Simulation summary

a shorted capacitor of wurtzite Ga0.67Sc0.33N (0001) between Ta-ended TaC(111) electrodes, 8 cation planes thick, ordered alloy with zigzag chains of the rarer cation, rock-salt TaC strained to fit the film, abrupt single-domain model, at the interface that the polarization points away from; r²SCAN+rVV10 (remark: not checked against measurements); distance between the film's outermost cation plane and the first electrode plane 2.65 Å; interface-plane rumpling on the electrode side 0.03 Å; electrode Bader charge (half nearest the interface) 4.06 e/nm²; average Bader charge of the film's outermost N atoms -1.70 e; signed distance from the film's outermost cation plane to its outermost nitrogen atom (outward positive) 0.60 Å
wurtzite-phase Al0.86Sc0.14N (0001) layer between two grounded Ta-terminated TaN (111) contacts, 8 cation planes thick, ordered alloy with zigzag chains of the rarer cation, rock-salt TaN strained to fit the film, abrupt single-domain model, at the interface that the polarization points away from; r²SCAN+rVV10 (remark: not checked against measurements; an electrode reconstructed); distance between the film's outermost cation plane and the first electrode plane 2.65 Å; interface-plane rumpling on the electrode side 0.23 Å; electrode Bader charge (half nearest the interface) 3.31 e/nm²; average Bader charge of the film's outermost N atoms -2.14 e; signed distance from the film's outermost cation plane to its outermost nitrogen atom (outward positive) 0.56 Å
TiN/o-Hf0.5Zr0.5O2/TiN stack in short circuit ((001)-oriented Pca2_1 film, Ti-terminated (111) electrodes), 8 cation planes thick, ordered alloy, rock-salt TiN strained to fit the film, single domain, polarization counted from cubic fluorite, with Ge in place of all the outermost cations at its top interface, polarized toward the top interface, at the interface that the polarization points toward; r²SCAN+rVV10 (remark: not checked against measurements; an interface reacted; the film reconstructed here); distance between the film's outermost cation plane and the first electrode plane 2.71 Å; interface-plane rumpling on the electrode side 0.22 Å; electrode Bader charge (half nearest the interface) 10.28 e/nm²; average Bader charge of the film's outermost O atoms -1.26 e; signed distance from the film's outermost cation plane to its outermost oxygen atom (outward positive) 1.81 Å
short-circuited Ru(0001)/wurtzite Al0.67Sc0.33N(0001)/Ru(0001) capacitor, 8 cation planes thick, ordered alloy with zigzag chains of the rarer cation, hcp Ru strained to fit the film, abrupt single-domain model, with 1/3 N added for each outermost cation at its top interface, polarized toward the top interface, at the interface that the polarization points away from; r²SCAN+rVV10 (remark: not checked against measurements); distance between the film's outermost cation plane and the first electrode plane 2.56 Å; interface-plane rumpling on the electrode side 0.23 Å; electrode Bader charge (half nearest the interface) 2.07 e/nm²; average Bader charge of the film's outermost N atoms -1.92 e; signed distance from the film's outermost cation plane to its outermost nitrogen atom (outward positive) 0.83 Å
a shorted capacitor of polar (Pca21) Hf0.5Zr0.5O2 (001) between TaC(001) electrodes, 8 cation planes thick, ordered alloy, rock-salt TaC strained to fit the film, abrupt single-domain model, polarization counted from cubic fluorite, at the interface that the polarization points away from; r²SCAN+rVV10 (remark: not checked against measurements; the electrode is strained by up to 5.3%; the film reconstructed here); distance between the film's outermost cation plane and the first electrode plane 2.67 Å; interface-plane rumpling on the electrode side 0.13 Å; electrode Bader charge (half nearest the interface) 1.59 e/nm²; average Bader charge of the film's outermost O atoms -1.34 e; signed distance from the film's outermost cation plane to its outermost oxygen atom (outward positive) 0.66 Å
MoN(0001)/w-ZnO(0001)/MoN(0001) junction in short circuit with N termination of both electrodes, 8 cation planes thick, NiAs-type MoN strained to fit the film, abrupt single-domain model, at the interface that the polarization points toward; r²SCAN+rVV10 (remark: not checked against measurements; an electrode reconstructed); distance between the film's outermost cation plane and the first electrode plane 1.89 Å; interface-plane rumpling on the electrode side 0.01 Å; electrode Bader charge (half nearest the interface) -4.04 e/nm²; average Bader charge of the film's outermost O atoms -1.23 e; signed distance from the film's outermost cation plane to its outermost oxygen atom (outward positive) -0.67 Å
W/o-Hf0.5Zr0.5O2/W stack in short circuit ((001)-oriented Pca2_1 film, (110)-oriented metal), 8 cation planes thick, ordered alloy, bcc W strained to fit the film, abrupt single-domain model, polarization counted from cubic fluorite, with Ti in place of the metal of the electrode's first plane at its top interface, polarized away from the top interface, at the interface that the polarization points toward; r²SCAN+rVV10 (remark: not checked against measurements); distance between the film's outermost cation plane and the first electrode plane 2.54 Å; interface-plane rumpling on the electrode side 0.34 Å; electrode Bader charge (half nearest the interface) -0.25 e/nm²; average Bader charge of the film's outermost O atoms -1.26 e; signed distance from the film's outermost cation plane to its outermost oxygen atom (outward positive) 0.87 Å
Ru/o-Hf0.5Zr0.5O2/Ru stack in short circuit ((111)-oriented Pca2_1 film, (0001)-oriented metal), 6 cation planes thick, ordered alloy, hcp Ru strained to fit the film, abrupt single-domain model, polarization counted from cubic fluorite, with Al in place of the metal of the electrode's first plane at its top interface, polarized away from the top interface, at the interface that the polarization points away from; r²SCAN+rVV10 (remark: not checked against measurements); distance between the film's outermost cation plane and the first electrode plane 2.87 Å; interface-plane rumpling on the electrode side 0.44 Å; electrode Bader charge (half nearest the interface) 4.20 e/nm²; average Bader charge of the film's outermost O atoms -1.44 e; signed distance from the film's outermost cation plane to its outermost oxygen atom (outward positive) 1.15 Å
a shorted capacitor of tetragonal (P4mm) PbTiO3 (001) between Al(001) electrodes, 16 cation planes thick, ending in TiO2 below and PbO above, fcc Al strained to fit the film, abrupt single-domain model, polarized away from the top interface, at the interface that the polarization points toward; r²SCAN+rVV10 (remark: not checked against measurements; an electrode reconstructed); distance between the film's outermost cation plane and the first electrode plane 1.99 Å; interface-plane rumpling on the electrode side 0.01 Å; electrode Bader charge (half nearest the interface) 5.25 e/nm²; average Bader charge of the film's outermost O atoms -1.43 e; signed distance from the film's outermost cation plane to its outermost oxygen atom (outward positive) 0.02 Å
wurtzite-phase Zn0.67Mg0.33O (0001) layer between two grounded Ir-terminated IrAl (001) contacts, 8 cation planes thick, ordered alloy with zigzag chains of the rarer cation, CsCl-type IrAl strained to fit the film, abrupt single-domain model, at the interface that the polarization points toward; r²SCAN+rVV10 (remark: not checked against measurements; the electrode is strained by up to 6.2%); distance between the film's outermost cation plane and the first electrode plane 2.19 Å; interface-plane rumpling on the electrode side 0.04 Å; electrode Bader charge (half nearest the interface) -3.15 e/nm²; average Bader charge of the film's outermost O atoms -1.37 e; signed distance from the film's outermost cation plane to its outermost oxygen atom (outward positive) -0.61 Å
Mo/o-HfO2/Mo stack in short circuit ((001)-oriented Pca2_1 film, (110)-oriented metal), 8 cation planes thick, bcc Mo strained to fit the film, abrupt single-domain model, polarization counted from cubic fluorite, with 1 O added for each outermost cation at its top interface, polarized away from the top interface, at the interface that the polarization points away from; r²SCAN+rVV10 (remark: not checked against measurements); distance between the film's outermost cation plane and the first electrode plane 3.10 Å; interface-plane rumpling on the electrode side 0.36 Å; electrode Bader charge (half nearest the interface) 9.68 e/nm²; average Bader charge of the film's outermost O atoms -1.15 e; signed distance from the film's outermost cation plane to its outermost oxygen atom (outward positive) 1.89 Å
shorted capacitor of monoclinic (P21/c) ZrO2 (001) between RuAl(110) electrodes, 8 cation planes thick, clamped to the polar phase's lattice, twofold axis a along the polar phase's long axis, CsCl-type RuAl strained to fit the film, abrupt single-domain model, at the wider of its two interfaces; r²SCAN+rVV10 (remark: not checked against measurements); distance between the film's outermost cation plane and the first electrode plane 2.64 Å; interface-plane rumpling on the electrode side 0.41 Å; electrode Bader charge (half nearest the interface) 1.78 e/nm²; average Bader charge of the film's outermost O atoms -1.37 e; signed distance from the film's outermost cation plane to its outermost oxygen atom (outward positive) 1.30 Å
a shorted capacitor of polar (Pca21) Hf0.5Zr0.5O2 (001) between Cr(110) electrodes, 8 cation planes thick, ordered alloy, bcc Cr strained to fit the film, abrupt single-domain model, polarization counted from cubic fluorite, at the interface that the polarization points toward; r²SCAN+rVV10 (remark: not checked against measurements; the electrode is strained by up to 5.4%); distance between the film's outermost cation plane and the first electrode plane 2.44 Å; interface-plane rumpling on the electrode side 0.59 Å; electrode Bader charge (half nearest the interface) 0.35 e/nm²; average Bader charge of the film's outermost O atoms -1.31 e; signed distance from the film's outermost cation plane to its outermost oxygen atom (outward positive) 0.94 Å
polar tetragonal (P4mm) BaTiO3(001) slab between the (001) faces of two short-circuited platinum electrodes, 17 cation planes thick, ending in BaO, fcc Pt strained to fit the film, abrupt single-domain model, with Pb in place of all the outermost cations at its top interface, polarized toward the top interface, at the interface that the polarization points away from; r²SCAN+rVV10 (remark: not checked against measurements); distance between the film's outermost cation plane and the first electrode plane 2.65 Å; interface-plane rumpling on the electrode side 0.47 Å; electrode Bader charge (half nearest the interface) -0.10 e/nm²; average Bader charge of the film's outermost O atoms -1.18 e; signed distance from the film's outermost cation plane to its outermost oxygen atom (outward positive) 0.30 Å
short-circuited Ru(0001)/wurtzite AlN(0001)/Ru(0001) capacitor, 8 cation planes thick, hcp Ru strained to fit the film, abrupt single-domain model, with 1 N added for each outermost cation at its top interface, polarized away from the top interface, at the interface that the polarization points away from; r²SCAN+rVV10 (remark: not checked against measurements); distance between the film's outermost cation plane and the first electrode plane 3.31 Å; interface-plane rumpling on the electrode side 0.22 Å; electrode Bader charge (half nearest the interface) 7.01 e/nm²; average Bader charge of the film's outermost N atoms -1.22 e; signed distance from the film's outermost cation plane to its outermost nitrogen atom (outward positive) 2.20 Å
Ru/o-ZrO2/Ru stack in short circuit ((111)-oriented Pca2_1 film, (0001)-oriented metal), 6 cation planes thick, hcp Ru strained to fit the film, abrupt single-domain model, polarization counted from cubic fluorite, with 1 O added for each outermost cation at its top interface, polarized away from the top interface, at the interface that the polarization points toward; r²SCAN+rVV10 (remark: not checked against measurements); distance between the film's outermost cation plane and the first electrode plane 2.84 Å; interface-plane rumpling on the electrode side 0.17 Å; electrode Bader charge (half nearest the interface) -0.45 e/nm²; average Bader charge of the film's outermost O atoms -1.28 e; signed distance from the film's outermost cation plane to its outermost oxygen atom (outward positive) 0.83 Å